| Compound | Space group | System | Functional | Result | experiment |
|---|---|---|---|---|---|
| AlGe2Sb | I-42d | - | HSE | average volume per atom 26 A^3/atom | - |
| ZrSc2RhCu2Al3 | #38 | - | GGA-PBEsol | D(E) averaged from about 0.4 eV below to about 0.4 eV above EF 0.690 states/eV per atom; mixing enthalpy with respect to P-62m Zr3RhCu2Al3 and P-62m Sc3RhCu2Al3 10.90 meV atom⁻¹ | - |
| 3R delafossite YCuO2 | - | Hg atom occupying a Cu lattice site, substitution level 1/7 | WC | computed width of the largest electronic gap close to EF 1.071 eV; computed energy of the lowest unoccupied state relative to the highest occupied state 0.000 eV | undoped YCuO2 (phase not stated): optical gap 3.5 eV |
| LiBrF4 | I-4 | neutral F vacancy, 48-atom cell | r2SCAN+D4 | computed width of the largest electronic gap close to EF 1.650 eV; computed energy of the lowest unoccupied state relative to the highest occupied state 1.650 eV | - |